* ordered In0.25Al0.75Sb [P-43m]: r2SCAN+rVV10 bulk modulus 54 GPa
* B2 MnNi [Pm-3m], (211) surface: r²SCAN surface energy 2.30 J/m²
* MnIr8 [I4/mmm]: r²SCAN volume 14.1 Å³ per atom
* BaZn(CO3)F2(11-20) surface [P6_3/m]: r²SCAN surface energy 0.67 J/m²
* Sr2FeO3Br [P4/nmm]: r2SCAN+U+rVV10 shear modulus 40 GPa, Young's modulus 97 GPa
* Ca3As2P [P-62m]: r²SCAN magnetic moment 0.00 μB per atom
* sodium germanate (Na2GeO3) [Cmc2_1]: r²SCAN bulk modulus 61 GPa
* Zr2Fe3Si(10-12) surface [P6_3/mmc]: r²SCAN surface energy 2.38 J/m²
* alpha-quartz-type aluminium phosphate(01-11) surface: r²SCAN surface energy 1.20 J/m²
* ordered AgGaTe1.5Se0.5 [C2]: HSE06+D3 volume 27.8 Å³ per atom
* RhAu8(3 0 1) surface [I4/mmm]: r²SCAN surface energy 0.99 J/m²
* YFeH4 [Cmcm]: r2SCAN+rVV10 shear modulus 64 GPa, Young's modulus 162 GPa
* PtSnTe [P2_13]: r²SCAN volume 23.4 Å³ per atom
* Sr2Nb5O9 [P4/mmm]: the RPA on formation and cohesion (on r2SCAN's orbitals) cohesive energy by the RPA 6.47 eV per atom, formation energy by the RPA -2.724 eV per atom
* NdFeRu [Imma]: r²SCAN bulk modulus 121 GPa
* MgCoGa [P4_122]: r²SCAN largest atomic moment 1.39 μB, magnetisation 0.33 T, size of the spin polarisation at Fermi level 27 %, lead of parallel spins over the best other order 12 meV per magnetic atom
* Mg2Te3O8 [C2/c]: r²SCAN shear modulus 35 GPa, Young's modulus 86 GPa
* BaLa2O4 [Pnma], (001) surface: r²SCAN ionization energy 4.54 eV
* Ti5Ga4(10-12) surface [P6_3/mcm]: r²SCAN surface energy 1.78 J/m²
* ScNbSi [Pnma]: r²SCAN (remark: the magnetic order is undecided) largest atomic moment 0.18 μB, magnetisation 0.12 T, size of the spin polarisation at Fermi level 16 %, lead of parallel spins over the best other order 0.0 meV per magnetic atom
* Ca2Sn3O8(1 0 0) surface [C2/m]: r²SCAN surface energy 0.85 J/m²
* In2TeS4 [I4/m]: r2SCAN+rVV10 bulk modulus 27 GPa
* AlTa3O9 [P-6c2]: derived from G₀W₀@HSE06 widening of HSE06's gap by G0W0 1.39 eV
* Ta4Fe3 [P6/mmm]: r2SCAN with spin-orbit coupling in second variation orbital moment of the most magnetic atom in r2SCAN 0.073 μB